Calculated properties

Calculations on a Ge_Al center (site 2 of 7) in Al7P3As4 (#160) (1 out of 21) with r²SCAN yield a substitutional energy of 2.26 eV. Calculations on PtAg8 (#139) with r²SCAN+SOC yield a density of states within about 0.4 eV of the Fermi energy of 0.231 states/eV per atom. With GGA-PBEsol, we obtain for the KCNSe (010) surface (#57) (thickness t = 10.0 Å) a conduction band minimum below the vacuum level of 1.93 eV. Calculations on a Gd_La center in LaCoC (#131) (1 out of 8) with GGA-PBEsol yield a substitutional energy of -0.31 eV. Calculations on FeCo2Al8 (Immm) with EAM (force field) (remark: not the ground state; doubtful: it relaxed to a cell whose proportions differ from the given one's by over 8%) yield an average volume per atom of 15.7 Å³/atom. Calculations on a neutral v_N center (site 3 of 3) in Nb4VC2N3 (#156) (40 atoms per supercell, pure elements as reference) with GGA-PBEsol yield a formation energy E_f of 3.65 eV. With HSEsol, we obtain for a (001) film of LaSn (about 13 Å thick, with Eu for the outermost La) a magnetic moment per atom of 1.28 Bohr magnetons per atom. With GGA-PBEsol, we obtain for ScBiO3 (#62) a theoretical smallest direct gap of 2.825 eV. With r²SCAN, we obtain for the Ti2MoAu (110) surface (#225) (thickness t = 6.7 Å) a mean nearest-neighbour distance of 2.686 Å, a geometric slab thickness excluding atomic radii of 4.429 Å and a shortest interatomic distance of 2.629 Å. Calculations on a neutral H vacancy in Na2HOBr (P21/m) (30-atom cell, from the pure elements) with TM (remark: doubtful: it includes the strain energy of another functional's geometry) yield a formation energy E_f of 2.64 eV. With GGA-PBEsol, we obtain for the TaAuAl (100) surface (#129) (thickness t = 8.5 Å) a density of states within about 0.2 eV of the Fermi energy of 0.589 states/eV per atom. With r²SCAN+rVV10, we obtain for a neutral V_Al center in AlAsSe3 (#12) (30 atoms per supercell, pure elements as reference) a formation energy E_f of 3.60 eV.